Computed values

crystal & space group & method & net spin moment [μB per atom] \\
\hline
Li2CoMn3O8 & No. 160 & HSEsol & 0.43 \\
VMoNbO6 & No. 8 & DFT-PBE & 0.44 \\